Computed values

HfZrRuRh (F-43m, cubic), neutral Hf-on-Zr antisite defect (Hf_Zr), 32-site supercell by PBEsol -> density of states within about 0.4 eV of the Fermi energy 0.753 states/eV per atom
La2Zn5Al3 (C222, orthorhombic) by r2SCAN+SOC -> density of states within about 0.4 eV of the Fermi energy 0.400 states/eV per atom
Ba3Sc2O7 (I4/mmm, tetragonal), neutral Ba self-interstitial (Ba_i), 24-site supercell by HSE06 -> density of states within about 0.4 eV of the Fermi energy 0.600 states/eV per atom
NbMo3N4 (P3m1), C substituting for N (site 4 of 8), 12.5% C by rMS-RPBEl -> density of states within about 0.4 eV of the Fermi energy 0.403 states/eV per atom
V2Nb3Ta2C7 (R3m, rhombohedral) by PBEsol -> density of states within about 0.4 eV of the Fermi energy 0.411 states/eV per atom
Ti9NbZn2 (P4/mmm, tetragonal) by HSE06 -> density of states within about 0.4 eV of the Fermi energy 0.857 states/eV per atom
Y3ScIn4 (P4/mmm, tetragonal), neutral vacancy on the Y sublattice (V_Y) (14-fold site), 32-site supercell by HSE06 -> density of states within about 0.4 eV of the Fermi energy 0.485 states/eV per atom
Nb7Ru (I4/mmm, tetragonal), neutral vacancy on the Nb sublattice (V_Nb) (site 3 of 3), 32-site supercell by PBEsol -> density of states within about 0.4 eV of the Fermi energy 0.943 states/eV per atom
MnAl2 (Fddd, orthorhombic), Si dopant on an Al site (Si_Al), 25% Si substitution by HISS (remark: doubtful: the cells may differ in a second way, such as a distortion that only some of them made, so their differences needn't come from the stated change) -> density of states within about 0.4 eV of the Fermi energy 0.386 states/eV per atom, spin polarization around the Fermi energy -24.22 %, net magnetic moment of the simulation cell (spin only) 7.426 Bohr magnetons, max. atomic spin moment m_s 4.141 Bohr magnetons
IrPd3Ni4Si8 (Cm, monoclinic), neutral vacancy on the Pd sublattice (V_Pd) (next to 2 Ni, 2 Pd and 6 Si), 32-site supercell by r2SCAN+rVV10 -> density of states within about 0.4 eV of the Fermi energy 0.282 states/eV per atom
ZrNi2Sb (P6_3/mmc, hexagonal) by LDA -> density of states within about 0.4 eV of the Fermi energy 0.628 states/eV per atom
Sr2LaMn2O7 (I4/mmm, tetragonal), neutral vacancy on the O sublattice (V_O) (site 2 of 3), 48-site supercell by BEEF-vdW -> density of states within about 0.4 eV of the Fermi energy 0.162 states/eV per atom, spin polarization around the Fermi energy 27.35 %, net magnetic moment of the simulation cell (spin only) 29.89 Bohr magnetons, max. atomic spin moment m_s 3.570 Bohr magnetons
Ti4InSiC2 (P-6m2, hexagonal) by HSE03+SOC -> density of states within about 0.4 eV of the Fermi energy 0.322 states/eV per atom
mitrofanovite Pt3Te4 (R-3m), I substituting for Te (site 1 of 2), 1 in 16 by HISS -> density of states within about 0.4 eV of the Fermi energy 0.259 states/eV per atom
Hf2TiNi4Si4 (Immm, orthorhombic), neutral vacancy on the Si sublattice (V_Si) (next to 2 Hf, 6 Ni and 1 Ti), 33-site supercell by r2SCAN -> density of states within about 0.4 eV of the Fermi energy 0.454 states/eV per atom
ZrPtSi2 (P2_1/m, monoclinic) by r2SCAN -> density of states within about 0.4 eV of the Fermi energy 0.222 states/eV per atom
Mg2Rh5ZnB2 (P4/mbm, tetragonal), Cd dopant on a Mg site (Cd_Mg), 1 in every 8 substituted by HISS -> density of states within about 0.4 eV of the Fermi energy 0.241 states/eV per atom
Sr3RhIn3Sn2 (P31m, trigonal), neutral vacancy on the In sublattice (V_In), 27-site supercell by HSE06 (remark: doubtful: the average over energy may be far from the value at the Fermi level itself, and can even change the other way) -> density of states within about 0.4 eV of the Fermi energy 0.427 states/eV per atom
Ba3SrAu4Sn2 (C2, monoclinic) by SCAN+rVV10 -> density of states within about 0.4 eV of the Fermi energy 0.375 states/eV per atom
Sc8Te (P-62m, hexagonal), neutral vacancy on the Sc sublattice (V_Sc) (11-fold site), 27-site supercell by PBEsol -> density of states within about 0.4 eV of the Fermi energy 1.291 states/eV per atom
BaCa3Al8 (Cm, monoclinic), Sn dopant on an Al site (Sn_Al) (site 2 of 4), 1 in every 24 substituted by PBEsol -> density of states within about 0.4 eV of the Fermi energy 0.507 states/eV per atom
YAu2 (I4/mmm, tetragonal), In dopant on an Au site (In_Au), 1 in every 18 substituted by HSE06 -> density of states within about 0.4 eV of the Fermi energy 0.281 states/eV per atom
Hf4S4SeTe3 (P3m1, trigonal), Y dopant on a Hf site (Y_Hf) (next to 3 S and 3 Se), 1 in every 12 substituted by r2SCAN+D3(BJ) -> density of states within about 0.4 eV of the Fermi energy 0.183 states/eV per atom
Sr4YSe5 (I4/m), Zr substituting for Sr, 1 in 16 by r2SCAN -> density of states within about 0.4 eV of the Fermi energy 0.238 states/eV per atom
tetragonal rutile VO2, Cd dopant on a vanadium site (Cd_V), 1 in every 8 substituted by OFR2 -> density of states within about 0.4 eV of the Fermi energy 0.294 states/eV per atom, spin polarization around the Fermi energy 89.08 %, net magnetic moment of the simulation cell (spin only) 4.999 Bohr magnetons, max. atomic spin moment m_s 1.480 Bohr magnetons
Y2OsNiSi3Ge (Pm, monoclinic) by HSE06 -> density of states within about 0.4 eV of the Fermi energy 0.356 states/eV per atom, formation energy referenced to the Amm2 phases of Y2OsNiGe4 and Y2OsNiSi4 -31.48 meV per atom
orthorhombic LaTiO3 (Pnma, orthorhombic) by PBEsol (remark: doubtful) -> density of states within about 0.4 eV of the Fermi energy 0.478 states/eV per atom
Au8In3 (C2/m, monoclinic) by r2SCAN -> density of states within about 0.4 eV of the Fermi energy 0.292 states/eV per atom
LaCu2As2 (Fmmm, orthorhombic) by r2SCAN -> density of states within about 0.4 eV of the Fermi energy 0.359 states/eV per atom
NbCo2Al3 (P4/mmm) by TM -> density of states within about 0.4 eV of the Fermi energy 0.534 states/eV per atom
Pt3Al (Pm-3m), Na substituting for Al, 1 in 8 by r2SCAN-L -> density of states within about 0.4 eV of the Fermi energy 0.663 states/eV per atom
AuNi5Te8 (I-4m2, tetragonal), neutral vacancy on the Ni sublattice (V_Ni) (6-fold site), 28-site supercell by HSE06 -> density of states within about 0.4 eV of the Fermi energy 0.471 states/eV per atom